NaHf₂BO₂ in P-3m1 by hybrid DFT (HSE06) -> computed band gap 0.00 eV
Hg₄Cd₄PoTe₇ in F-43m by r²SCAN+rVV10 (remark: without spin-orbit coupling) -> computed band gap 0.06 eV
LaYTi₂O₅S₂ in I4mm by r²SCANh -> computed band gap 1.81 eV
NaLiV₂Mo₂O₁₂ in P-1 by DD-r²SCANH with spin-orbit coupling -> computed band gap 5.24 eV